| Crystal | System | Theory | Shortest bond from adsorbate N to surface Co [Å] |
|---|---|---|---|
| 1,2,4-triazole adsorbed on bare Co(0001) | associative (non-dissociative) adsorption at 1.19 nm⁻² | vdW-DF2 | 2.10 |